With r²SCAN-D4//ωB97X-D3(BJ), we obtain for gaseous Ru(Me-amd) (name: (N,N'-dimethylacetamidinato)ruthenium) (remark: not checked against measurements) an anion vertical detachment energy of 0.75 eV.